Task: estimate the PET-OMat-S (machine-learned potential) result for PbMgSe2 [No. 166].
Answer: lattice thermal conductivity at 300 K, averaged over x, y and z 1.189 W/(m·K), κph(300 K) perpendicular to the c axis 1.064 W/(m·K), c-axis κ_lat at 300 K 1.438 W/(m·K) and orientation-averaged phonon thermal conductivity at 300 K for isotopically pure material 1.194 W/(m·K)